DFT results

1. α-Bi2Te3, La substituting for Bi (La_Bi): r²SCAN+rVV10 Bader charge of the La atom in charge state 0 1.73 e
2. Mg3CdTe4 (P-43m), La substituting for Cd (La_Cd), an ordered alloy: r²SCAN+rVV10 Bader charge of the La atom in charge state +1 1.76 e